First-principles data

| Crystal | Symmetry | System | Theory | Calculated band gap Eg [eV] | experiment |
|---|---|---|---|---|---|
| alpha-quartz GeO2 | P3221 | (0001) surface, 5.7 Å film | PBE+D3(BJ) | 1.9 | bulk GeO2 (hexagonal, quartz type, P3121): band gap = 6.6 eV |
| TiBrCl(100) surface | P4/nmm | film thickness 11.5 Å | PBEsol | 0.4 | - |
| zinc-blende GaP(110) surface | F4̄3m | film thickness 7.7 Å | HSE06@PBE | 1.9 | bulk GaP (F-43m): band gap = 2.26 eV (approximate) |
| SnGeO₄(010) surface | Cmmm | film thickness 13.1 Å | BLYP | 0.9 | - |